Relaxed structures from a DFT study of a recoiling N atom in BN; hexagonal BN structure, bonded to 3 B, 192-atom cell at 0 K, at r2SCAN+rVV10's lattice, 24° from pointing at a bonded neighbour, on a line that passes 0.6 Å from the B atom 1.3 Å ahead

They can include metastable forms, forms that only their symmetry keeps from distorting, and reference structures, such as a clean host or a free molecule. Many lattices were held, and may come from another functional. Learned potentials proposed many of the starting structures, and made any amorphous part.

A supercell after a recoil (96 B and 96 N atoms), relaxed in r2SCAN:
192
Lattice="0 0 12.9958 7.4954 8.6549 6.4979 -7.4954 8.6549 6.4979" pbc="T T T"
B 0.196 1.372 1.455
N 1.318 3.533 4.824
B 1.304 4.978 4.82
B 3.805 5.009 4.804
N 0.053 5.678 4.832
N 2.549 5.713 4.807
B 0.161 2.676 4.868
N -1.131 3.418 4.903
B -1.165 4.899 4.862
B -3.684 4.959 4.877
N -2.42 5.653 4.853
N -6.086 9.284 7.929
N -4.861 7.119 8.019
N 2.629 7.126 8.039
B -6.1 7.836 7.97
B -3.61 7.842 8.026
B 1.379 7.847 8.039
B 6.394 7.778 8.026
N -3.606 9.286 8.011
N -1.118 9.287 8.042
N 1.371 9.288 8.016
B -4.842 10.012 7.976
B -2.36 10.01 8.033
B 0.129 10.011 8.032
B 2.62 10.013 8.014
B 0.122 1.354 8.088
N -2.372 2.795 8.103
N 0.126 2.797 8.089
B -1.124 3.515 8.09
B 1.375 3.518 8.078
N -3.617 4.957 8.085
N -1.12 4.958 8.081
N 1.379 4.961 8.07
N 3.877 4.959 8.062
B -4.863 5.673 8.057
B -2.367 5.678 8.073
B 0.129 5.68 8.071
B 2.628 5.685 8.057
N -2.366 7.121 8.053
N 0.13 7.122 8.057
N 5.13 7.122 8.055
B -1.116 7.844 8.052
B 3.871 7.865 8.055
N 6.455 9.245 8.114
N 3.854 9.294 8.062
B 5.083 10.082 8.299
N 5.945 9.741 9.441
B 5.918 9.195 10.736
N 6.221 7.846 11.15
N 0.035 1.384 11.3
B 0.023 2.83 11.286
N 1.275 3.54 11.292
N -1.229 3.556 11.275
B -3.75 5.028 11.274
B -1.24 5 11.276
B 1.264 4.983 11.308
N -2.491 5.731 11.267
N 0.013 5.711 11.294
N 2.512 5.698 11.344
B 4.992 7.126 11.339
B -5.027 7.238 11.274
B -2.495 7.172 11.279
B 0.01 7.154 11.32
N -3.747 7.907 11.276
N -1.238 7.882 11.298
N -6.292 8.016 11.271
B -3.726 9.341 11.289
B -1.227 9.324 11.31
B -6.287 9.51 11.325
N 0.024 10.04 11.35
N -4.966 10.079 11.307
N -2.469 10.053 11.292
B -4.915 11.513 11.308
B -2.443 11.493 11.298
B 0.047 11.483 11.341
N -3.68 12.225 11.297
N -1.196 12.211 11.31
B 1.304 13.64 11.334
B -1.196 13.654 11.308
N 2.56 14.349 11.335
N -2.444 14.381 11.306
N 0.054 14.368 11.311
B 3.762 4.974 11.354
B 2.502 7.139 11.382
N 1.258 7.869 11.378
N 3.746 7.854 11.414
B 1.263 9.312 11.409
B 2.545 11.47 11.439
N 1.299 12.199 11.369
N 3.811 12.175 11.447
B 3.739 9.299 11.512
N 2.505 10.03 11.497
N 4.988 9.997 11.52
B 5.056 11.423 11.456
N -2.386 2.838 14.387
N 0.132 2.799 14.435
B -1.137 3.527 14.426
N -3.63 4.979 14.446
B 1.38 3.522 14.482
N -1.124 4.969 14.456
N 1.375 4.961 14.523
B -4.877 5.692 14.497
B -2.377 5.688 14.473
B 0.123 5.683 14.516
N -4.876 7.133 14.528
N -2.376 7.13 14.524
B -3.625 7.849 14.536
B 0.138 14.312 14.522
N 0.147 15.754 14.465
N 3.874 4.96 14.564
B 2.624 5.681 14.566
N 0.123 7.124 14.566
N 2.621 7.122 14.602
N 5.121 7.124 14.587
B -1.126 7.846 14.559
B 1.373 7.843 14.601
B 3.871 7.844 14.608
B 6.369 7.848 14.58
B -6.125 7.85 14.556
N -6.123 9.292 14.575
N -3.624 9.291 14.558
N -1.125 9.287 14.581
N 1.372 9.285 14.624
N 3.871 9.285 14.625
N 6.37 9.288 14.599
B -4.873 10.011 14.568
B -2.374 10.008 14.571
B 0.124 10.005 14.603
B 2.623 10.004 14.628
B 5.122 10.007 14.601
N 0.126 11.448 14.594
N 2.626 11.446 14.621
N -4.871 11.453 14.569
N -2.372 11.45 14.574
B -3.621 12.171 14.568
B -1.122 12.167 14.575
B 1.379 12.163 14.596
B 3.875 12.168 14.604
N -1.119 13.61 14.551
N 1.384 13.604 14.56
B -2.37 14.331 14.552
B -0.011 15.86 17.74
B -4.942 7.138 17.804
B -2.435 7.11 17.82
B 0.046 7.131 17.82
B 2.543 7.156 17.812
B 5.041 7.167 17.813
N -3.688 7.848 17.803
N -6.195 7.867 17.793
N -1.2 7.854 17.819
N 1.29 7.869 17.815
N 3.789 7.884 17.817
N 6.291 7.884 17.821
B -6.207 9.311 17.786
B -3.701 9.298 17.797
B -1.207 9.305 17.815
B 1.285 9.317 17.818
B 3.78 9.33 17.819
B 6.276 9.329 17.802
N -4.955 10.024 17.784
N -2.457 10.028 17.811
N 0.035 10.039 17.816
N 2.527 10.051 17.816
N 5.026 10.053 17.803
B -4.968 11.469 17.797
B -2.465 11.475 17.818
B 0.03 11.488 17.814
B 2.519 11.5 17.804
B 5.013 11.5 17.794
N -3.721 12.188 17.821
N -1.22 12.206 17.819
N 1.27 12.227 17.805
N 3.76 12.232 17.784
B -1.225 13.654 17.831
B 1.259 13.679 17.799
N 0.014 14.404 17.808
N 2.492 14.429 17.771
N -2.488 14.347 17.873
B 3.869 12.19 20.924
N -4.865 11.452 20.996
N -2.368 11.453 21.038
N 0.126 11.454 21.035
N 2.619 11.46 20.989
B -3.616 12.174 21.033
B -1.12 12.176 21.047
B 1.376 12.178 21.014
N 1.371 13.622 21.014
B 0.124 14.341 21.043
N -1.125 13.618 21.057
B -2.372 14.338 21.07
N 0.122 15.783 21.06
B 0.048 15.811 24.301

A supercell after a recoil (96 B and 96 N atoms), relaxed in r2SCAN:
192
Lattice="0 0 12.9958 7.4954 8.6549 6.4979 -7.4954 8.6549 6.4979" pbc="T T T"
B 0.142 1.424 1.474
N -1.117 3.425 4.795
B -1.155 4.912 4.809
B -3.674 4.968 4.812
B 1.313 4.991 4.841
B 3.813 5.021 4.845
N -4.925 5.704 4.809
N -2.41 5.664 4.8
N 0.061 5.69 4.828
N 2.556 5.726 4.84
B 0.174 2.685 4.855
N 1.327 3.546 4.856
N -3.653 4.976 8.041
B -4.903 5.695 8.004
B -2.406 5.698 8.048
N -4.898 7.14 7.979
N -2.404 7.141 8.04
B -6.154 7.848 7.964
B -3.654 7.861 8.015
N -6.15 9.311 7.961
N -3.654 9.306 8.032
B -4.899 10.029 8.01
B 5.037 10.079 8.026
B 0.089 1.372 8.105
N -2.406 2.814 8.082
N 0.091 2.815 8.089
B -1.159 3.535 8.077
B 1.34 3.535 8.082
N -1.157 4.978 8.065
N 1.34 4.978 8.074
N 3.835 4.973 8.053
B 0.092 5.698 8.068
B 2.59 5.698 8.064
N 0.093 7.142 8.063
N 2.592 7.142 8.06
N 5.082 7.125 8.108
B -1.156 7.862 8.059
B 1.344 7.862 8.066
B 3.852 7.851 8.081
N -1.158 9.306 8.074
N 1.339 9.307 8.075
N 3.838 9.312 8.062
N 6.337 9.397 8.11
B -2.406 10.027 8.073
B 0.09 10.027 8.087
B 2.583 10.03 8.067
B 6.373 7.807 8.341
N 6.494 8.754 9.468
B 6.005 9.057 10.753
N 4.995 10.011 11.149
B 5.073 11.428 11.25
N 0.042 1.396 11.327
B 0.031 2.84 11.317
B -2.475 2.858 11.324
N -1.222 3.569 11.317
N 1.282 3.552 11.324
B -3.744 5.043 11.338
B -1.232 5.013 11.32
B 1.272 4.995 11.347
N -2.484 5.743 11.327
N 0.021 5.724 11.332
B -2.489 7.185 11.336
B 0.017 7.167 11.345
N -3.74 7.919 11.35
N -1.232 7.894 11.339
B -1.218 9.337 11.342
B 3.753 9.312 11.347
B -3.718 9.352 11.348
N -2.461 10.065 11.338
B -2.434 11.505 11.338
B 0.056 11.496 11.338
B 2.556 11.483 11.338
N -3.672 12.237 11.341
N -1.188 12.223 11.332
N 1.31 12.211 11.326
N 3.826 12.18 11.314
B -1.189 13.666 11.335
B 1.311 13.653 11.319
N -2.437 14.393 11.344
N 0.062 14.38 11.324
B 3.768 4.985 11.432
N 2.518 5.71 11.398
N -4.996 5.785 11.372
B 2.51 7.152 11.402
B -5.021 7.251 11.383
N 1.266 7.882 11.37
N 3.753 7.867 11.432
N -6.283 8.021 11.431
B 1.275 9.325 11.375
B -6.279 9.515 11.394
N 2.521 10.043 11.384
N -4.959 10.09 11.357
N 0.034 10.053 11.351
B -4.906 11.524 11.352
B 4.996 7.134 11.544
N 6.226 7.866 11.565
N -2.42 2.845 14.475
N 0.104 2.845 14.462
B -1.158 3.556 14.49
B 1.357 3.558 14.524
N -1.159 4.989 14.54
B 1.344 12.185 14.543
N -1.155 13.626 14.541
N 1.35 13.622 14.493
B 0.101 14.346 14.483
N 0.117 15.77 14.45
N -3.664 4.993 14.56
N 1.346 4.991 14.573
N 3.84 4.981 14.636
B -4.914 5.709 14.595
B -2.412 5.709 14.561
B 0.093 5.709 14.568
B 2.596 5.708 14.616
N -4.91 7.148 14.603
N -2.41 7.147 14.583
N 0.091 7.147 14.593
N 2.592 7.147 14.628
N 5.088 7.143 14.649
B -6.16 7.867 14.615
B -3.66 7.867 14.591
B -1.159 7.867 14.588
B 1.343 7.867 14.607
B 3.842 7.866 14.632
B 6.336 7.867 14.627
N -6.157 9.308 14.61
N -3.658 9.307 14.591
N -1.159 9.307 14.587
N 1.341 9.306 14.599
N 3.841 9.307 14.611
N 6.338 9.308 14.621
B -4.909 10.027 14.594
B -2.408 10.028 14.583
B 0.092 10.027 14.582
B 2.592 10.026 14.595
B 5.091 10.027 14.6
N -4.908 11.468 14.58
N -2.408 11.468 14.571
N 0.093 11.466 14.56
N 2.593 11.466 14.572
B -3.658 12.189 14.567
B -1.157 12.19 14.558
B 3.841 12.189 14.563
B -2.409 14.351 14.558
B -4.935 7.149 17.802
B -2.429 7.123 17.802
B 0.053 7.144 17.825
B 2.55 7.169 17.837
B 5.05 7.179 17.846
N -6.187 7.879 17.807
N -3.681 7.86 17.797
N -1.193 7.866 17.816
N 1.296 7.882 17.832
N 3.795 7.897 17.841
N 6.298 7.896 17.837
B -6.199 9.322 17.809
B -3.694 9.309 17.808
B -1.201 9.317 17.829
B 1.29 9.33 17.836
B 3.785 9.341 17.835
B 6.286 9.336 17.826
N -4.948 10.036 17.805
N -2.451 10.04 17.83
N 0.041 10.051 17.843
N 2.534 10.063 17.834
N 5.033 10.065 17.837
B -4.961 11.48 17.828
B 2.525 11.512 17.839
N 3.768 12.244 17.828
B -2.459 11.487 17.868
B 0.035 11.5 17.87
N -3.715 12.2 17.869
N -1.214 12.218 17.905
N 1.277 12.237 17.869
B 1.268 13.689 17.904
B -1.22 13.664 17.975
N -2.485 14.354 18.029
N 0.023 14.409 17.982
B -0.002 15.865 17.994
N -4.902 11.475 21.044
B 3.822 12.213 21.028
N -2.407 11.47 21.105
N 0.089 11.47 21.106
N 2.585 11.475 21.062
B -3.652 12.194 21.098
B -1.159 12.192 21.123
B 1.335 12.195 21.095
N -1.159 13.634 21.146
N 1.337 13.636 21.112
B -2.406 14.357 21.146
B 0.088 14.357 21.132
N 0.089 15.799 21.129
B 0.054 15.823 24.328
